Computed values

PBE predicts that orthorhombic Sn₄SiGe₃O₁₆ in Pmm2 has a mass per unit volume of 6.147 g cm⁻³, a nearest-neighbor distance averaged over all atoms of 1.904 angstrom, an a of 6.572 angstrom, a b-axis length of 6.586 angstrom, a unit cell dimension c of 6.097 angstrom and an average distance between Ge and its 6 nearest neighbours of 1.949 angstrom. r²SCAN gives LuAsS4 in I41/amd a mass per unit volume of 4.388 g cm⁻³, a nearest-neighbor distance averaged over all atoms of 2.274 angstrom, an a of 8.815 angstrom, a unit cell dimension c of 7.366 angstrom and an average distance between As and its 4 nearest neighbours of 2.183 angstrom. PBE gives NbW in Pm-3m a mass per unit volume of 13.54 g cm⁻³, a nearest-neighbor distance averaged over all atoms of 2.804 angstrom, an average distance between Nb and its 8 nearest neighbours of 2.804 angstrom and an average distance between W and its 8 nearest neighbours of 2.804 angstrom. PBE predicts that tetragonal Li₂ZnCdAs₂ in P4̄m2 has a mass per unit volume of 4.872 g cm⁻³, a nearest-neighbor distance averaged over all atoms of 2.645 angstrom, an average distance between Cd and its 4 nearest neighbours of 2.726 angstrom and an average distance between Zn and its 4 nearest neighbours of 2.605 angstrom. PBEsol predicts that tetragonal ordered AlSb₀.₅P₀.₅ in P4̄m2 has a mass per unit volume of 3.503 g cm⁻³, a nearest-neighbor distance averaged over all atoms of 2.472 angstrom, an average distance between Sb and its 4 nearest neighbours of 2.612 angstrom and an average distance between P and its 4 nearest neighbours of 2.425 angstrom. PBE predicts that orthorhombic Hg₂Cd₂Se₂TeS in Cmm2 has a mass per unit volume of 6.354 g cm⁻³, a nearest-neighbor distance averaged over all atoms of 2.662 angstrom, an average distance between Te and its 4 nearest neighbours of 2.821 angstrom and an average distance between S and its 4 nearest neighbours of 2.625 angstrom. PBE+D3(BJ) predicts that trigonal AlIn₂Ga₉Se₃S₉ in P31m has a mass per unit volume of 4.193 g cm⁻³, a nearest-neighbor distance averaged over all atoms of 2.391 angstrom, an a of 6.383 angstrom, a unit cell dimension c of 15.82 angstrom, an average distance between In and its 4 nearest neighbours of 2.540 angstrom and an average distance between Al and its 4 nearest neighbours of 2.344 angstrom. PBEsol gives Cs2AgInBr5Cl in I4mm a mass per unit volume of 4.829 g cm⁻³, a nearest-neighbor distance averaged over all atoms of 2.881 angstrom, an a of 7.713 angstrom, a unit cell dimension c of 10.68 angstrom, an average distance between Br and its 2 nearest neighbours of 2.731 angstrom and an average distance between Cl and its 2 nearest neighbours of 2.598 angstrom. PBEsol gives luzonite-type In₀.₂₅Ga₀.₇₅N a mass per unit volume of 6.402 g cm⁻³, a nearest-neighbor distance averaged over all atoms of 1.984 angstrom, an a of 4.619 angstrom, an average distance between In and its 4 nearest neighbours of 2.116 angstrom and an average distance between Ga and its 4 nearest neighbours of 1.965 angstrom. PBE predicts that monoclinic Pd₂AsPBr₂ in P2₁ has a mass per unit volume of 5.783 g cm⁻³, a nearest-neighbor distance averaged over all atoms of 2.366 angstrom, an a of 5.864 angstrom, a b-axis length of 6.871 angstrom, a unit cell dimension c of 6.821 angstrom and a β (conventional cell) of 90.50 °. r2SCAN+D3(BJ) predicts that monoclinic W₃MoS₄Te₃Se in Pm has a mass per unit volume of 8.106 g cm⁻³, a nearest-neighbor distance averaged over all atoms of 2.494 angstrom, an a of 5.722 angstrom, a b-axis length of 3.315 angstrom, a unit cell dimension c of 13.37 angstrom and a β (conventional cell) of 91.48 °. PBE gives LaY3Al4O12 in Im-3m a mass per unit volume of 5.606 g cm⁻³, a nearest-neighbor distance averaged over all atoms of 2.022 angstrom, an a of 7.477 angstrom, an average distance between La and its 12 nearest neighbours of 2.669 angstrom and an average distance between Y and its 12 nearest neighbours of 2.635 angstrom.